Relaxed structures from a DFT study of interstitial N at the threading edge (a-type) dislocation in GaN (P63mc)

They can include metastable forms and reference structures, such as a clean host or a free molecule. Learned potentials proposed many of the starting structures, and made any amorphous part.

The defect in the dipole's cell (Ga340N341, charge -3), relaxed in r2SCAN:
681
Lattice="27.1054 0 -0.0001 1.511 27.6512 -0.0001 0 0 10.3674" pbc="T T T"
Ga 19.523 7.013 0.001
Ga 22.716 7.035 0
Ga 16.339 7.073 -0.001
Ga 17.977 9.812 0.005
Ga 21.073 9.781 0.005
Ga 14.913 9.942 0.005
Ga 24.161 9.856 0.005
Ga 27.192 10.044 0.005
Ga 11.898 10.128 0.004
Ga 3.011 10.371 0
Ga 8.97 10.412 0
Ga 19.521 12.561 0.007
Ga 22.576 12.583 0.006
Ga 16.495 12.694 0.006
Ga 25.59 12.765 0.005
Ga 13.501 12.894 0.005
Ga 1.445 13.053 0.004
Ga 10.527 13.12 0.005
Ga 4.452 13.261 0.005
Ga 7.515 13.282 0.005
Ga 21.038 15.299 0.001
Ga 18.041 15.427 0.006
Ga 24.032 15.469 0.004
Ga 15.071 15.662 0.004
Ga 26.989 15.764 0.002
Ga 12.076 15.86 0.006
Ga 2.901 15.969 0.006
Ga 9.046 16.011 0.008
Ga 5.971 16.052 0.007
Ga 19.599 18.113 0.004
Ga 16.694 18.417 0.002
Ga 13.677 18.605 0.005
Ga 1.295 18.682 0.004
Ga 10.613 18.747 0.006
Ga 4.388 18.795 0.006
Ga 7.507 18.815 0.006
Ga 15.465 21.301 0
Ga 2.696 21.497 0
Ga 9.106 21.548 0.002
Ga 12.296 21.455 0.001
Ga 5.903 21.563 0.002
Ga 17.482 23.91 0
N 21.076 9.789 1.95
N 24.166 9.867 1.949
N 11.88 10.146 1.949
N 27.207 10.058 1.947
N 3.035 10.376 1.929
N 8.943 10.418 1.929
N 5.988 10.65 1.907
N 19.526 12.573 1.942
N 22.571 12.595 1.941
N 16.503 12.709 1.947
N 25.581 12.78 1.944
N 13.508 12.914 1.95
N 1.437 13.065 1.942
N 10.532 13.133 1.944
N 4.439 13.29 1.936
N 7.527 13.311 1.937
N 21.036 15.315 1.923
N 18.045 15.439 1.939
N 24.024 15.483 1.937
N 15.078 15.681 1.948
N 26.98 15.779 1.943
N 12.083 15.876 1.948
N 2.89 15.986 1.944
N 9.056 16.028 1.947
N 5.971 16.065 1.946
N 19.573 18.133 1.917
N 22.484 18.151 1.91
N 16.677 18.437 1.942
N 25.379 18.495 1.937
N 13.671 18.618 1.948
N 1.297 18.692 1.945
N 4.39 18.799 1.949
N 10.615 18.755 1.95
N 18.537 21.152 1.932
N 23.514 21.174 1.925
N 19.521 1.523 1.96
N 16.197 1.582 1.961
N 22.854 1.569 1.961
N 12.82 1.749 1.961
N 26.248 1.731 1.96
N 2.558 1.917 1.963
N 9.424 1.931 1.963
N 5.994 2.094 1.97
N 17.885 4.278 1.959
N 21.162 4.265 1.959
N 24.465 4.338 1.959
N 14.594 4.372 1.96
N 0.722 4.502 1.961
N 11.251 4.54 1.962
N 4.161 4.714 1.969
N 7.825 4.732 1.97
N 19.525 7.014 1.956
N 22.729 7.036 1.956
N 16.328 7.078 1.956
N 13.127 7.216 1.957
N 25.948 7.15 1.956
N 2.087 7.367 1.954
N 9.897 7.418 1.955
N 5.211 7.799 1.956
N 6.78 7.809 1.956
N 17.979 9.823 1.951
N 14.909 9.957 1.952
N 7.51 18.819 1.95
N 15.454 21.301 1.955
N 26.615 21.343 1.952
N 12.293 21.45 1.954
N 2.699 21.486 1.953
N 9.106 21.539 1.955
N 5.905 21.553 1.954
N 21.031 23.6 1.971
N 17.487 23.885 1.968
N 24.583 23.9 1.965
N 14.117 24.067 1.959
N 27.975 24.086 1.957
N 4.207 24.229 1.958
N 10.798 24.216 1.959
N 7.506 24.274 1.959
N 19.349 26.443 1.964
N 22.716 26.443 1.963
N 15.932 26.638 1.962
N 26.149 26.638 1.961
N 2.448 26.82 1.96
N 12.549 26.82 1.96
N 5.832 26.974 1.962
N 9.178 26.974 1.963
Ga 19.915 19.977 2.483
Ga 22.132 19.999 2.46
Ga 17.853 0.653 2.585
Ga 21.19 0.651 2.585
Ga 14.473 0.824 2.589
Ga 24.585 0.822 2.589
Ga 0.888 1.006 2.59
Ga 11.085 1.008 2.59
Ga 4.308 1.179 2.587
Ga 7.68 1.181 2.587
Ga 16.222 3.428 2.589
Ga 19.521 3.368 2.59
Ga 22.826 3.413 2.589
Ga 12.886 3.587 2.59
Ga 26.18 3.565 2.59
Ga 2.478 3.755 2.594
Ga 9.502 3.772 2.593
Ga 5.995 3.971 2.595
Ga 17.911 6.118 2.593
Ga 21.133 6.103 2.593
Ga 14.691 6.213 2.592
Ga 24.369 6.175 2.592
Ga 0.523 6.332 2.591
Ga 11.454 6.376 2.591
Ga 3.814 6.529 2.593
Ga 8.179 6.55 2.594
Ga 16.405 8.917 2.598
Ga 19.52 8.851 2.598
Ga 22.647 8.871 2.598
Ga 25.752 8.983 2.598
Ga 13.327 9.055 2.598
Ga 1.696 9.186 2.6
Ga 10.294 9.243 2.6
Ga 4.61 9.55 2.595
Ga 7.379 9.566 2.594
Ga 21.057 11.618 2.598
Ga 17.982 11.656 2.599
Ga 24.127 11.698 2.598
Ga 14.948 11.8 2.599
Ga 27.149 11.898 2.597
Ga 11.948 11.994 2.597
Ga 3.007 12.194 2.597
Ga 8.974 12.236 2.598
Ga 5.988 12.403 2.598
Ga 19.515 14.396 2.594
Ga 22.57 14.417 2.593
Ga 16.501 14.546 2.597
Ga 25.58 14.615 2.595
Ga 13.523 14.763 2.597
Ga 1.439 14.896 2.596
Ga 10.528 14.965 2.598
Ga 4.448 15.095 2.6
Ga 7.507 15.116 2.6
Ga 21.036 17.123 2.58
Ga 18.061 17.268 2.59
Ga 24.008 17.312 2.586
Ga 15.123 17.532 2.594
Ga 26.944 17.619 2.593
Ga 12.108 17.716 2.596
Ga 2.868 17.811 2.597
Ga 5.955 17.888 2.598
Ga 9.049 17.853 2.598
Ga 16.953 20.264 2.598
Ga 25.109 20.314 2.595
Ga 1.139 20.519 2.591
Ga 13.834 20.454 2.592
Ga 4.318 20.63 2.593
Ga 10.679 20.589 2.593
Ga 7.503 20.652 2.594
Ga 19.148 22.899 2.583
Ga 22.916 22.918 2.58
Ga 15.745 23.123 2.583
Ga 26.334 23.161 2.581
Ga 2.573 23.318 2.587
Ga 12.421 23.285 2.587
Ga 5.868 23.391 2.589
Ga 9.14 23.379 2.589
Ga 21.031 25.506 2.567
Ga 17.594 25.713 2.588
Ga 24.478 25.725 2.587
Ga 14.199 25.901 2.588
Ga 27.891 25.917 2.588
Ga 4.171 26.071 2.587
Ga 7.505 26.121 2.588
Ga 10.833 26.06 2.588
N 17.915 6.126 4.547
N 21.127 6.113 4.547
N 14.715 6.217 4.545
N 24.344 6.184 4.545
N 0.442 6.329 4.542
N 11.539 6.368 4.542
N 3.558 6.497 4.523
N 8.441 6.517 4.523
N 19.517 8.846 4.542
N 16.407 8.908 4.542
N 22.641 8.867 4.541
N 13.345 9.043 4.541
N 25.737 8.973 4.539
N 1.659 9.171 4.535
N 10.336 9.226 4.536
N 4.538 9.541 4.506
N 7.454 9.557 4.507
N 17.971 11.636 4.538
N 21.056 11.601 4.537
N 24.137 11.679 4.536
N 14.94 11.784 4.541
N 27.156 11.883 4.537
N 11.944 11.977 4.541
N 3.004 12.191 4.529
N 8.979 12.232 4.53
N 5.99 12.369 4.518
N 19.501 14.356 4.527
N 22.586 14.377 4.526
N 16.493 14.529 4.535
N 25.591 14.599 4.533
N 13.514 14.743 4.541
N 1.447 14.885 4.535
N 10.521 14.953 4.539
N 4.455 15.077 4.534
N 7.5 15.098 4.535
N 21.038 17.02 4.497
N 18.083 17.251 4.52
N 23.991 17.295 4.516
N 15.139 17.513 4.54
N 26.93 17.605 4.536
N 12.112 17.702 4.543
N 2.864 17.799 4.54
N 9.046 17.841 4.542
N 5.952 17.878 4.541
N 24.957 20.3 4.546
N 13.884 20.444 4.549
N 28.198 20.514 4.546
N 4.304 20.628 4.547
N 7.502 20.649 4.547
N 10.692 20.584 4.548
N 26.315 23.169 4.548
N 2.566 23.328 4.549
N 5.866 23.399 4.55
N 17.848 0.685 4.554
N 21.195 0.686 4.554
N 14.473 0.85 4.553
N 24.584 0.852 4.552
N 0.884 1.034 4.553
N 11.088 1.032 4.554
N 4.311 1.21 4.558
N 7.677 1.21 4.558
N 16.223 3.449 4.551
N 19.52 3.39 4.551
N 22.825 3.438 4.551
N 12.896 3.605 4.551
N 26.17 3.588 4.55
N 2.462 3.772 4.557
N 9.52 3.785 4.558
N 5.995 4.035 4.57
N 20.251 19.862 4.581
N 21.808 19.873 4.577
N 17.11 20.246 4.55
N 19.193 22.935 4.559
N 22.874 22.955 4.555
N 15.765 23.127 4.551
N 12.428 23.291 4.551
N 9.14 23.385 4.55
N 21.032 25.56 4.553
N 17.598 25.737 4.555
N 24.474 25.753 4.554
N 14.202 25.92 4.553
N 27.888 25.941 4.551
N 4.172 26.093 4.553
N 7.505 26.137 4.552
N 10.831 26.079 4.553
Ga 4.884 7.712 5.09
Ga 7.11 7.727 5.09
Ga 19.521 1.539 5.178
Ga 16.194 1.602 5.179
Ga 22.855 1.592 5.179
Ga 12.823 1.767 5.18
Ga 26.244 1.753 5.18
Ga 2.553 1.938 5.18
Ga 9.428 1.949 5.179
Ga 5.995 2.128 5.177
Ga 17.885 4.285 5.181
Ga 21.16 4.273 5.181
Ga 24.459 4.349 5.179
Ga 14.599 4.38 5.179
Ga 0.704 4.508 5.176
Ga 11.268 4.543 5.176
Ga 4.118 4.732 5.181
Ga 7.869 4.749 5.182
Ga 19.523 7.013 5.184
Ga 22.716 7.035 5.183
Ga 16.338 7.074 5.183
Ga 25.905 7.146 5.181
Ga 13.172 7.207 5.181
Ga 1.942 7.352 5.181
Ga 10.046 7.399 5.181
Ga 17.976 9.811 5.189
Ga 21.073 9.779 5.189
Ga 14.914 9.945 5.188
Ga 24.162 9.855 5.189
Ga 27.191 10.046 5.188
Ga 11.898 10.129 5.188
Ga 3.011 10.373 5.184
Ga 8.97 10.413 5.184
Ga 5.99 10.572 5.173
Ga 19.52 12.555 5.191
Ga 22.578 12.577 5.19
Ga 16.498 12.699 5.189
Ga 25.586 12.771 5.188
Ga 13.503 12.896 5.189
Ga 1.443 13.056 5.187
Ga 10.528 13.121 5.189
Ga 4.452 13.263 5.189
Ga 7.515 13.283 5.189
Ga 21.038 15.273 5.191
Ga 18.054 15.434 5.186
Ga 24.017 15.479 5.184
Ga 15.078 15.667 5.188
Ga 26.981 15.769 5.187
Ga 12.08 15.862 5.19
Ga 2.896 15.972 5.19
Ga 9.047 16.012 5.191
Ga 5.97 16.053 5.191
Ga 19.651 18.108 5.192
Ga 22.412 18.127 5.189
Ga 16.729 18.419 5.19
Ga 25.331 18.48 5.187
Ga 13.696 18.605 5.19
Ga 1.276 18.683 5.189
Ga 10.62 18.747 5.19
Ga 4.381 18.795 5.189
Ga 7.507 18.815 5.19
Ga 18.85 21.11 5.19
Ga 23.207 21.132 5.184
Ga 15.559 21.29 5.178
Ga 26.515 21.336 5.176
Ga 2.665 21.492 5.182
Ga 9.113 21.546 5.185
Ga 12.328 21.451 5.183
Ga 5.895 21.561 5.185
Ga 21.032 23.68 5.189
Ga 17.518 23.89 5.182
Ga 24.553 23.908 5.18
Ga 14.135 24.079 5.18
Ga 27.956 24.103 5.18
Ga 4.201 24.249 5.181
Ga 10.804 24.233 5.181
Ga 7.506 24.291 5.182
Ga 19.35 26.474 5.178
Ga 22.715 26.476 5.178
Ga 15.94 26.658 5.181
Ga 26.14 26.663 5.181
Ga 2.444 26.846 5.18
Ga 12.552 26.842 5.181
Ga 5.834 27.001 5.179
Ga 9.175 26.999 5.179
N 19.521 1.522 7.144
N 16.197 1.582 7.146
N 22.853 1.569 7.146
N 12.82 1.749 7.144
N 26.248 1.73 7.144
N 2.558 1.917 7.146
N 9.424 1.931 7.147
N 17.885 4.278 7.143
N 21.162 4.264 7.142
N 24.465 4.337 7.143
N 14.594 4.372 7.144
N 0.722 4.501 7.145
N 11.25 4.54 7.146
N 19.525 7.014 7.14
N 22.729 7.036 7.14
N 16.328 7.077 7.14
N 25.948 7.15 7.14
N 13.127 7.215 7.141
N 2.087 7.366 7.138
N 9.897 7.418 7.138
N 5.211 7.799 7.139
N 6.78 7.809 7.139
N 17.979 9.822 7.134
N 21.076 9.787 7.133
N 24.167 9.865 7.133
N 14.909 9.957 7.135
N 11.88 10.146 7.133
N 27.208 10.056 7.13
N 3.035 10.376 7.113
N 8.943 10.418 7.113
N 5.989 10.65 7.09
N 19.526 12.57 7.127
N 22.572 12.591 7.126
N 16.502 12.707 7.13
N 25.582 12.777 7.127
N 13.508 12.914 7.133
N 1.437 13.065 7.126
N 10.532 13.133 7.128
N 4.439 13.29 7.12
N 7.527 13.311 7.12
N 21.037 15.305 7.114
N 18.043 15.431 7.118
N 24.027 15.473 7.114
N 15.077 15.681 7.132
N 26.98 15.779 7.127
N 12.083 15.876 7.132
N 2.891 15.986 7.128
N 9.056 16.028 7.13
N 5.971 16.065 7.129
N 19.568 18.112 7.101
N 22.493 18.127 7.097
N 16.678 18.434 7.125
N 25.379 18.491 7.12
N 13.672 18.618 7.131
N 1.298 18.692 7.128
N 4.39 18.799 7.132
N 7.51 18.819 7.134
N 10.616 18.755 7.133
N 18.563 21.143 7.107
N 23.491 21.165 7.102
N 15.457 21.304 7.122
N 26.615 21.346 7.119
N 2.699 21.486 7.132
N 9.107 21.539 7.137
N 12.295 21.45 7.134
N 5.905 21.553 7.136
N 17.485 23.881 7.143
N 24.586 23.896 7.141
N 14.116 24.067 7.14
N 27.976 24.086 7.139
N 4.207 24.229 7.141
N 10.798 24.216 7.141
N 7.506 24.274 7.142
N 15.932 26.637 7.144
N 26.149 26.637 7.144
N 2.448 26.82 7.143
N 12.548 26.82 7.143
N 5.832 26.974 7.146
N 9.178 26.974 7.146
N 5.994 2.094 7.153
N 4.161 4.714 7.153
N 7.825 4.732 7.154
N 21.031 23.611 7.167
N 19.35 26.443 7.151
N 22.715 26.443 7.15
Ga 19.906 19.947 7.721
Ga 22.156 19.961 7.714
Ga 17.853 0.652 7.773
Ga 21.19 0.65 7.773
Ga 14.472 0.824 7.772
Ga 24.585 0.821 7.772
Ga 0.888 1.006 7.773
Ga 11.084 1.008 7.773
Ga 4.308 1.179 7.771
Ga 7.68 1.181 7.771
Ga 16.222 3.428 7.774
Ga 19.521 3.367 7.774
Ga 22.826 3.413 7.774
Ga 12.886 3.587 7.773
Ga 26.18 3.565 7.774
Ga 2.479 3.755 7.777
Ga 9.502 3.772 7.777
Ga 5.995 3.972 7.778
Ga 17.911 6.117 7.777
Ga 21.133 6.103 7.777
Ga 14.691 6.212 7.776
Ga 24.369 6.174 7.776
Ga 0.523 6.332 7.775
Ga 11.454 6.376 7.775
Ga 3.814 6.529 7.777
Ga 8.179 6.55 7.777
Ga 19.52 8.85 7.781
Ga 16.405 8.916 7.782
Ga 22.647 8.871 7.781
Ga 25.753 8.982 7.782
Ga 13.327 9.055 7.782
Ga 1.697 9.185 7.783
Ga 10.294 9.243 7.783
Ga 4.61 9.55 7.778
Ga 7.379 9.566 7.777
Ga 21.057 11.616 7.782
Ga 17.981 11.654 7.783
Ga 24.128 11.696 7.782
Ga 14.947 11.798 7.782
Ga 27.15 11.896 7.78
Ga 11.947 11.994 7.781
Ga 3.007 12.194 7.781
Ga 8.974 12.236 7.781
Ga 5.988 12.403 7.782
Ga 19.512 14.391 7.78
Ga 22.574 14.412 7.779
Ga 16.499 14.542 7.78
Ga 25.583 14.61 7.778
Ga 13.522 14.763 7.78
Ga 1.44 14.896 7.78
Ga 10.528 14.965 7.782
Ga 4.448 15.095 7.783
Ga 7.507 15.116 7.784
Ga 21.036 17.113 7.768
Ga 18.054 17.256 7.776
Ga 24.018 17.296 7.773
Ga 15.121 17.531 7.78
Ga 26.947 17.618 7.778
Ga 12.107 17.716 7.78
Ga 2.869 17.811 7.781
Ga 5.955 17.888 7.781
Ga 9.049 17.854 7.781
Ga 16.948 20.266 7.761
Ga 25.116 20.317 7.757
Ga 1.14 20.521 7.767
Ga 13.834 20.456 7.768
Ga 4.318 20.63 7.774
Ga 10.679 20.59 7.774
Ga 7.503 20.652 7.775
Ga 19.126 22.896 7.786
Ga 22.937 22.915 7.783
Ga 15.74 23.122 7.766
Ga 26.339 23.159 7.765
Ga 2.574 23.318 7.769
Ga 12.42 23.285 7.769
Ga 5.868 23.391 7.772
Ga 9.139 23.378 7.772
Ga 21.031 25.504 7.785
Ga 17.592 25.711 7.77
Ga 24.48 25.723 7.769
Ga 14.198 25.901 7.771
Ga 27.892 25.917 7.77
Ga 4.171 26.071 7.77
Ga 7.505 26.121 7.771
Ga 10.832 26.06 7.771
N 17.852 0.67 9.74
N 21.191 0.671 9.74
N 14.47 0.855 9.736
N 24.586 0.857 9.735
N 0.886 1.038 9.737
N 11.086 1.035 9.737
N 4.311 1.213 9.741
N 7.676 1.212 9.742
N 16.225 3.446 9.735
N 19.52 3.385 9.735
N 22.823 3.434 9.735
N 12.895 3.607 9.734
N 26.171 3.59 9.734
N 2.462 3.773 9.741
N 9.52 3.786 9.741
N 17.916 6.125 9.731
N 21.126 6.112 9.731
N 14.716 6.216 9.729
N 24.343 6.183 9.729
N 0.442 6.33 9.725
N 11.539 6.368 9.725
N 3.558 6.497 9.706
N 8.441 6.517 9.707
N 19.518 8.846 9.726
N 16.408 8.908 9.726
N 22.64 8.867 9.725
N 13.344 9.041 9.724
N 25.736 8.973 9.723
N 1.66 9.17 9.718
N 10.335 9.225 9.72
N 4.539 9.54 9.69
N 7.454 9.556 9.691
N 17.972 11.638 9.722
N 21.056 11.604 9.721
N 24.136 11.681 9.721
N 14.938 11.779 9.724
N 27.159 11.879 9.721
N 11.942 11.975 9.725
N 3.006 12.189 9.712
N 8.979 12.231 9.714
N 5.99 12.368 9.702
N 19.502 14.366 9.713
N 22.585 14.387 9.712
N 16.484 14.519 9.719
N 25.601 14.588 9.716
N 13.508 14.738 9.725
N 1.454 14.88 9.719
N 10.518 14.951 9.722
N 4.458 15.075 9.717
N 7.5 15.096 9.718
N 21.038 17.066 9.69
N 18.043 17.23 9.703
N 24.035 17.27 9.699
N 15.112 17.504 9.723
N 26.958 17.596 9.719
N 12.099 17.698 9.726
N 2.877 17.795 9.722
N 9.042 17.839 9.725
N 5.955 17.876 9.724
N 19.843 19.898 9.71
N 22.231 19.909 9.701
N 16.934 20.246 9.712
N 25.137 20.301 9.707
N 13.825 20.444 9.727
N 1.152 20.514 9.724
N 4.322 20.627 9.728
N 7.502 20.648 9.73
N 10.673 20.583 9.729
N 19.09 22.933 9.745
N 22.975 22.954 9.741
N 15.728 23.135 9.737
N 26.352 23.178 9.734
N 2.58 23.333 9.733
N 12.413 23.295 9.734
N 5.869 23.401 9.733
N 9.137 23.387 9.734
N 17.584 25.748 9.736
N 24.487 25.765 9.735
N 14.195 25.928 9.735
N 27.896 25.95 9.734
N 4.175 26.097 9.736
N 7.505 26.139 9.736
N 10.828 26.083 9.737
N 5.996 4.036 9.754
N 21.032 25.491 9.755
N 21.036 20.565 10.23
Ga 4.884 7.712 10.274
Ga 7.11 7.727 10.274
Ga 19.521 1.532 10.362
Ga 16.197 1.595 10.362
Ga 22.852 1.586 10.362
Ga 12.822 1.77 10.364
Ga 26.246 1.756 10.363
Ga 2.554 1.941 10.363
Ga 9.427 1.951 10.363
Ga 5.995 2.129 10.361
Ga 17.886 4.283 10.364
Ga 21.159 4.271 10.364
Ga 24.458 4.348 10.362
Ga 14.6 4.378 10.362
Ga 0.704 4.509 10.36
Ga 11.268 4.543 10.36
Ga 4.118 4.733 10.365
Ga 7.869 4.75 10.365
Ga 25.904 7.145 10.365
Ga 13.172 7.206 10.364
Ga 1.942 7.351 10.365
Ga 10.046 7.399 10.365
Ga 5.99 10.571 10.357
Ga 22.467 18.128 10.366
Ga 25.367 18.478 10.366
Ga 18.576 21.138 10.358
Ga 23.486 21.163 10.351
Ga 26.609 21.349 10.366
Ga 21.031 23.501 10.355
Ga 24.589 23.929 10.365
Ga 14.116 24.09 10.365
Ga 27.975 24.115 10.364
Ga 10.796 24.237 10.365
Ga 4.208 24.254 10.365
Ga 7.506 24.295 10.366
Ga 19.359 26.445 10.357
Ga 22.706 26.447 10.357
Ga 15.934 26.665 10.365
Ga 26.146 26.67 10.364
Ga 12.548 26.847 10.364
Ga 2.448 26.852 10.364
Ga 5.836 27.004 10.363
Ga 9.174 27.002 10.363
